First-principles data

OFR2 run on ScZrRuIr (F-43m), (110) surface, 11.4 Å film finished: workfunction = 4.13 eV
WC run on Sc3Al2As3Se3 (Pmm2) finished: E_form = -0.87 eV atom⁻¹
PBE0 run on Mg2HgZn2Se5 (I-4m2), As substituting for Se (next to 4 Mg), 1 in 25 (remark: doubtful: the k-mesh, or the interpolation on it, may be too coarse) finished: calculated maximum gap around the Fermi energy = 1.322 eV
r2SCAN meta-GGA run on Cu2In2SiGeSe8 (C2) finished: calculated VBM–CBM gap = 1.21 eV